First-principles data

The (100) surface plane of ScRu4Sn6 (I-42m) (10.2 Å thin film) was studied in LDA, where its density of states within about 0.2 eV of the Fermi level equals 0.675 states/eV per atom.
A thin (110)-oriented layer of La3PdZn (~10 Å thick, indexed on the ordered crystal's axes) was studied in PBEsol, where its density of states within about 0.2 eV of the Fermi level equals 1.024 states/eV per atom.
Within HISS, the (10-10) surface plane of UPt3 (P6_3/mmc) (9.8 Å thin film) is found to have a density of states within about 0.2 eV of the Fermi level of 0.280 states/eV per atom, a spin polarisation near the Fermi level of 22.66 % and a largest spin moment on one atom of 1.978 μB.
Within r²SCAN+SOC, the (10-10) surface of Mg3La3Ir2Au (P-62m) (6.5 Å film) is found to have a density of states within about 0.2 eV of the Fermi level of 0.639 states/eV per atom.
The (100) surface plane of AuGa (Pnma) (12.1 Å thin film) was studied in r2SCAN (remark: doubtful), where its density of states within about 0.2 eV of the Fermi level equals 0.313 states/eV per atom.
A thin (111)-oriented layer of IrRh3 (roughly 11 Å in thickness, outermost Ir sites occupied by Pt) was studied in LDA, where its density of states within about 0.2 eV of the Fermi level equals 1.332 states/eV per atom.
A thin (001)-oriented layer of TiGe (~9 Å thick) was studied in HSE06, where its density of states within about 0.2 eV of the Fermi level equals 0.214 states/eV per atom.
MoRh2Al (P4/mmm) was studied in r2SCAN, where its density of states within about 0.2 eV of the Fermi level equals 0.338 states/eV per atom and its mean Fermi velocity equals 5.731 10⁵ m/s.
Sr3Ir2Ga4 (C2/m) was studied in PBEsol, where its density of states within about 0.2 eV of the Fermi level equals 0.609 states/eV per atom, its shear modulus (Hill average) equals 23.33 GPa, its Young's modulus (Hill average) equals 61.08 GPa, its Poisson's ratio (Hill average) equals 0.309, its longitudinal speed of sound in a polycrystal equals 3.359 km/s and its transverse speed of sound in a polycrystal equals 1.765 km/s.
The (11-20) surface plane of NbW4Mo (P3m1) (6.7 Å thin film) was studied in HSE06 (remark: doubtful), where its density of states within about 0.2 eV of the Fermi level equals 0.644 states/eV per atom.
Within v2-sregTM, the (110) surface of Ir4Pt5 (I4/mmm) (11.7 Å film) is found to have a density of states within about 0.2 eV of the Fermi level of 1.614 states/eV per atom.
The (010) surface plane of CaY5Se6 (C2/m) (12.1 Å thin film) was studied in PBEsol, where its density of states within about 0.2 eV of the Fermi level equals 0.469 states/eV per atom.
Within optB86b-vdW, the (0001) surface plane of ruthenium metal (R-3m) (10.7 Å thin film) is found to have a density of states within about 0.2 eV of the Fermi level of 1.100 states/eV per atom.
Within HSE06, a thin (001)-oriented layer of NiAu2 (roughly 13 Å in thickness, outermost Au sites occupied by Pd) is found to have a density of states within about 0.2 eV of the Fermi level of 0.238 states/eV per atom, a spin polarisation near the Fermi level of -8.51 % and a largest spin moment on one atom of 0.999 μB.
The (101) surface of Sr5Mg4Zn (P4/mmm) (8.0 Å film) was studied in HSE06 (remark: doubtful), where its density of states within about 0.2 eV of the Fermi level equals 1.029 states/eV per atom.
Within HSE06, L21 ScNi2Ga is found to have a density of states within about 0.2 eV of the Fermi level of 0.435 states/eV per atom and a mean Fermi velocity of 6.630 10⁵ m/s.
The (100) surface plane of Sc4TiAs5 (I4/m) (8.4 Å thin film) was studied in HSE06, where its density of states within about 0.2 eV of the Fermi level equals 0.334 states/eV per atom.
Within r²SCAN+rVV10, the (10-10) surface plane of Ti6Pb2O (P-3m1) (20.6 Å thin film) is found to have a density of states within about 0.2 eV of the Fermi level of 0.950 states/eV per atom.
Within PBEsol, the (010) surface plane of MnIr5 (Cmmm) (17.0 Å thin film) is found to have a density of states within about 0.2 eV of the Fermi level of 0.974 states/eV per atom, a spin polarisation near the Fermi level of 18.11 % and a largest spin moment on one atom of 2.213 μB.
The (10-11) surface plane of Nb4VSn2 (R-3m) (8.0 Å thin film) was studied in HSE06, where its density of states within about 0.2 eV of the Fermi level equals 0.402 states/eV per atom, its spin polarisation near the Fermi level equals -16.08 % and its largest spin moment on one atom equals 2.370 μB.
Within PBEsol, the (001) surface plane of IrPt (I4_1/amd) (15.5 Å thin film) is found to have a density of states within about 0.2 eV of the Fermi level of 1.221 states/eV per atom.
The (100) surface plane of Y2Pt6Si (C2/m) (9.3 Å thin film) was studied in r2SCAN, where its density of states within about 0.2 eV of the Fermi level equals 0.470 states/eV per atom.
The (11-20) surface plane of SrCaPtAl (R3m) (12.9 Å thin film) was studied in HSE06, where its density of states within about 0.2 eV of the Fermi level equals 0.669 states/eV per atom.
Within r2SCAN, a thin (0001)-oriented layer of Sc6Sn2O (~10 Å thick, indexed on the ordered crystal's axes) is found to have a density of states within about 0.2 eV of the Fermi level of 1.187 states/eV per atom.